r²SCAN ΔSCF on r²SCAN+rVV10 geometries gives a surface Ti atom (bonded to 3 O, and to 2 F and N of the adsorbate; 0.9 Å above the adsorbate-free surface's top heavy atom) beside reacted NF3 (split into F2N (on Ti) and F (on Ti)) on TiN(111) with a mixed O/OH termination (O:OH = 2:1) filling all sites of the next N layer (coverage 1.08 per nm²) (remark: its lab check passed, but had no case like this; an idealized termination; other products may be lower) a Ti 2p3/2 BE shift from the substrate signal of 1.48 eV, a Ti 2p3/2 BE shift from the substrate line (initial-state part only) of 1.56 eV and a final-state component of the Ti 2p3/2 CLS (referenced to the substrate line) of -0.08 eV.
PBEsol ΔSCF on r²SCAN+rVV10 geometries gives a surface Ti atom (bonded to 8 Si, and to I and Hf of the adsorbate; level with the adsorbate-free surface's top heavy atom; one of 2 alike) beside intact adsorbed HfI4 on bare C54-TiSi2(001) (coverage 0.64 per nm²) (remark: its lab check passed, but had no case like this; the thin slab distorts; the surface is metastable, as it has a lower form) a Ti 2p3/2 BE shift from the substrate signal of 0.50 eV.